{"compound": "amorphous Si₂₈B₆P₄O₇₅ (BPSG, 3 B : 2 P : 14 Si)", "system": "reaction P-O + H2 → P-H + H-O of one molecule with one P-O bond, at one 1.57 Å bond picked as typical, with the attacked P bonded to 4 O, and the leaving O to 1 P and 1 Si at an angle of 128° to the bond", "method": "r²SCAN+rVV10", "remark": "the glass is a bond-switching model; the highest of 2 saddles; the H passes by way of another atom; a higher saddle may lie on the way", "calculated gap of the cell at Γ (at the transition state) [eV]": 4.56}
{"compound": "AlMe3 adsorbed on hydroxylated bixbyite In2O3(111), with 3.4 bridging OH per nm²", "system": "coverage 0.56 per nm², intact", "method": "rev-vdW-DF2//r²SCAN+rVV10", "remark": "not checked against measurements; at best metastable, as a reacted form is lower in r2SCAN+rVV10", "adsorption energy (against half a free Al2Me6 molecule) [eV]": -1.29}
{"compound": "clean (0001) facet of Ru", "system": "reaction [C5H14NSi]* + HfCp(OMe)3 → OMe* + [C5H14NSi]Hf(C5H5)(OMe)2* (HfCp(OMe)3 = (cyclopentadienyl)trimethoxohafnium) at a full inhibitor layer of (dimethylamino)trimethylsilane (bound by SiMe3(NMe2) → SiC5H14N* + ½ H2; 1.9 per nm²), 1.57 nm² cell", "method": "r²SCAN+rVV10", "remark": "an unconfirmed saddle", "reacting Hf-N distance at the transition state [Å]": 2.34, "reacting Hf-O distance at the transition state [Å]": 2.88, "reacting O-Ru distance at the transition state [Å]": 2.23}
{"compound": "monoclinic hafnium oxide", "space_group": "P2₁/c, No. 14", "system": "Moᵢ defect, in its lowest form at each charge", "method": "hybrid DFT (HSE06)", "remark": "the supercell may bias an open shell's anisotropy; not checked against measurements", "change in formation energy at a hydrostatic volume change of -1.5% (charge +1, Fermi level at the valence band top) [meV]": 302, "change in formation energy at a hydrostatic volume change of +1.5% (charge +1, Fermi level at the valence band top) [meV]": -288, "change in formation energy at -2% biaxial strain in the (001) plane (charge +1, Fermi level at the valence band top) [meV]": 114, "change in formation energy at +2% biaxial strain in the (001) plane (charge +1, Fermi level at the valence band top) [meV]": -180, "change in formation energy at -1% strain under uniaxial stress along [100] (charge +1, Fermi level at the valence band top) [meV]": 77, "change in formation energy at +1% strain under uniaxial stress along [100] (charge +1, Fermi level at the valence band top) [meV]": -71}
{"compound": "OH-terminated wurtzite ZnO(0001) (5.6 bridging OH nm⁻²)", "system": "band of the bend of OH bonded to three Zn (the lower in wavenumber of 2 such; one mode per cell) at the reacting site after the step O-H* + SiMe3(NMe2) → O-SiMe3* + HNMe2, 1.1 nm² cell", "method": "DFT (PBEsol)", "remark": "not checked against measurements; the slab has an unscreened polarization field; the product may have lower forms", "infrared intensity (per cell, field normal to the surface) [km/mol]": 2.7}
{"compound": "free pair of neutral palladium and tungsten atoms", "system": "lowest electronic state found, relative to the separate atoms", "method": "scalar-relativistic Hartree-Fock", "remark": "not checked against measurements; lacks spin-orbit coupling, which matters here", "interaction energy (1.8 Å apart) [eV]": 6.762, "interaction energy (2 Å apart) [eV]": 2.695, "interaction energy (2.2 Å apart) [eV]": 1.026}
{"compound": "monoclinic (P21/c) ZrO2 with Ce on 6.25% of the cation sites, with the dopants filling adjacent cation planes in turn, normal to the polar phase's b axis", "system": "stress-free, Zr30Ce2O64 cell", "method": "hybrid DFT (HSE06)", "mean static permittivity (at fixed strain)": 20.1, "lowest principal static permittivity (at fixed strain)": 17.1, "middle principal static permittivity (at fixed strain)": 20.7, "highest principal static permittivity (at fixed strain)": 22.4}
{"compound": "the gas-phase reaction Hf(SiMe3)(OMe)3 → Hf(OMe)3 + SiMe3", "method": "a collision-limit estimate on PBE0-D3(BJ)", "remark": "not checked against measurements", "log10 of an upper bound on the high-pressure rate constant in s⁻¹ (200 °C)": -7.7, "log10 of an upper bound on the high-pressure rate constant in s⁻¹ (300 °C)": -2.7, "log10 of an upper bound on the high-pressure rate constant in s⁻¹ (400 °C)": 0.8}